In experiments on Al4C3 (R-3m), the band gap is 2.0 eV (approximate value). When rhombohedral Al4C3 in R-3m is calculated with PBE0, the computed band gap is 2.89 eV. We ran TPSS on PbS2O5 in P21/c (+1% biaxial strain in the (001) plane) and found that its computed band gap is 3.85 eV. We ran DFT (LDA) on TaMoS₂Se₂ in P-6m2 ([1-100] axis strained uniaxially by +3%) and found that its computed band gap is 0.00 eV. We ran HSE06@PBE on CdZn2Te3 in C2221 (+2.25% biaxial strain in the (100) plane, other dimensions held) and found that its computed band gap is 1.51 eV. We ran PBEsol+U on Hf2ZrSnO8 in Pmm2 and found that its computed band gap is 2.26 eV. When TaNbO₅ in I4mm is calculated with PBE0@PBE, the computed band gap is 3.83 eV. We ran HSE06@PBE on Li6PAs in P-6m2 and found that its computed band gap is 1.28 eV. We ran HSE06@PBE on ordered PtS₁.₂₅Se₀.₇₅ in Cm and found that its computed band gap is 1.43 eV.